{"formula": "Ti3TaC2N2", "sg": "R-3m", "xc": "N12", "density of states within about 0.2 eV of the Fermi level [states/eV per atom]": 0.358}
{"formula": "Cu₃Ag₃Sn₂Sb₂", "sg": "Pm", "xc": "DFT (LDA)", "remark": "doubtful", "density of states within about 0.2 eV of the Fermi level [states/eV per atom]": 0.375}
{"formula": "Ti₂Si", "sg": "Cmcm", "xc": "DFT-PBEsol", "density of states within about 0.2 eV of the Fermi level [states/eV per atom]": 0.939}
{"formula": "SnPt₂SSe₅", "sg": "P3m1", "case": "+3% biaxial strain in the (0001) plane", "xc": "rev-vdW-DF2", "density of states within about 0.2 eV of the Fermi level [states/eV per atom]": 0.216, "energy relative to the unstrained cell [meV/atom]": 16.58, "mean in-plane stress, positive in tension [GPa]": 3.987}
{"formula": "Au₆CdBi", "sg": "Pmm2", "xc": "DFT-PBEsol", "density of states within about 0.2 eV of the Fermi level [states/eV per atom]": 0.241}
{"formula": "Cu3Ag2In", "sg": "C2", "xc": "DFT-PBEsol", "density of states within about 0.2 eV of the Fermi level [states/eV per atom]": 0.283}
{"formula": "NpIr2Si2", "sg": "P4/nmm", "xc": "WC", "remark": "not the ground state", "density of states within about 0.2 eV of the Fermi level [states/eV per atom]": 1.814, "spin polarisation near the Fermi level [%]": 74.37, "largest spin moment on one atom [μB]": 3.305}
{"formula": "CdHg₅", "sg": "P-62m", "xc": "vdW-DF2", "density of states within about 0.2 eV of the Fermi level [states/eV per atom]": 0.248}
{"formula": "Pt₇Al", "sg": "Fm-3m", "case": "on the lattice of Hg7Al", "xc": "DFT-PBEsol", "density of states within about 0.2 eV of the Fermi level [states/eV per atom]": 1.897}
{"formula": "Sc₂GaSb", "sg": "Cmcm", "case": "-2.4% uniaxial strain along [001]", "xc": "DFT-PBEsol", "density of states within about 0.2 eV of the Fermi level [states/eV per atom]": 0.535, "energy relative to the unstrained cell [meV/atom]": 3.301, "uniaxial stress, positive in tension [GPa]": -1.825}
{"formula": "FeV2TeS5", "sg": "Cm", "xc": "r2SCAN+rVV10", "remark": "doubtful", "density of states within about 0.2 eV of the Fermi level [states/eV per atom]": 0.297, "spin polarisation near the Fermi level [%]": -32.68, "largest spin moment on one atom [μB]": 2.728}
{"formula": "Nb₂V₃Fe", "sg": "R-3m", "xc": "SCAN+rVV10", "density of states within about 0.2 eV of the Fermi level [states/eV per atom]": 0.841}
{"formula": "ScGe₂ (scandium digermanide)", "sg": "C2/m", "xc": "DFT-r2SCAN", "density of states within about 0.2 eV of the Fermi level [states/eV per atom]": 0.313}
{"formula": "La2Ni3ZnSb4", "sg": "P-4m2", "case": "-1% uniaxial strain along [110]", "xc": "DFT-HSE06", "remark": "doubtful: the average over energy may be far from the value at the Fermi level itself, and can even change the other way", "density of states within about 0.2 eV of the Fermi level [states/eV per atom]": 0.260}
{"formula": "TiTaMoIr", "sg": "F-43m", "xc": "r2SCAN+SOC", "density of states within about 0.2 eV of the Fermi level [states/eV per atom]": 0.246}
{"formula": "Ti₃Pd₂PtIn₃", "sg": "P-62m", "case": "+2.4% uniaxial strain along [0001]", "xc": "DFT-HSE06", "density of states within about 0.2 eV of the Fermi level [states/eV per atom]": 0.296, "largest spin moment on one atom [μB]": 0.736}
{"formula": "Fe4IrPdGe2", "sg": "P-4m2", "xc": "HISS", "density of states within about 0.2 eV of the Fermi level [states/eV per atom]": 0.199, "spin polarisation near the Fermi level [%]": 19.22, "largest spin moment on one atom [μB]": 3.252}
{"formula": "ordered In₀.₆Al₀.₄P", "sg": "C2/m", "case": "-2.4% biaxial strain in the (001) plane", "xc": "DFT (LDA)", "density of states within about 0.2 eV of the Fermi level [states/eV per atom]": 0.413}
{"formula": "CaIrPb2", "sg": "Cmcm", "case": "+2% biaxial strain in the (001) plane, other dimensions held", "xc": "vdW-DF-cx", "density of states within about 0.2 eV of the Fermi level [states/eV per atom]": 0.538}
{"formula": "TaMnNi₅Rh", "sg": "Pmmm", "case": "-1.6% uniaxial strain along [010]", "xc": "MS1", "density of states within about 0.2 eV of the Fermi level [states/eV per atom]": 0.592, "spin polarisation near the Fermi level [%]": -39.01, "largest spin moment on one atom [μB]": 3.777, "energy relative to the unstrained cell [meV/atom]": 2.909, "uniaxial stress, positive in tension [GPa]": -5.011}
{"formula": "PuSe₂ (plutonium diselenide)", "sg": "P4/nmm", "case": "+1% biaxial strain in the (001) plane", "xc": "DFT-PBEsol", "density of states within about 0.2 eV of the Fermi level [states/eV per atom]": 2.113, "spin polarisation near the Fermi level [%]": 92.78, "largest spin moment on one atom [μB]": 4.777, "energy relative to the unstrained cell [meV/atom]": 2.462, "mean in-plane stress, positive in tension [GPa]": 1.747}
{"formula": "HfTaSeTe₃", "sg": "Pm", "case": "+1% biaxial strain in the (001) plane", "xc": "DFT-r2SCAN", "density of states within about 0.2 eV of the Fermi level [states/eV per atom]": 0.450}
{"formula": "TaTi₂SiC₄", "sg": "P3m1", "case": "-4.5% biaxial strain in the (10-10) plane", "xc": "DFT-HSE06", "density of states within about 0.2 eV of the Fermi level [states/eV per atom]": 0.183, "energy relative to the unstrained cell [meV/atom]": 54.86, "mean in-plane stress, positive in tension [GPa]": -15.67}
{"formula": "NpRh₂Ge₂", "sg": "I4/mmm", "case": "+4.5% uniaxial strain along [001], other dimensions held", "xc": "DFT (LDA)", "density of states within about 0.2 eV of the Fermi level [states/eV per atom]": 2.105, "spin polarisation near the Fermi level [%]": 78.17, "largest spin moment on one atom [μB]": 3.627, "energy relative to the unstrained cell [meV/atom]": 24.16, "uniaxial stress, positive in tension [GPa]": 9.638}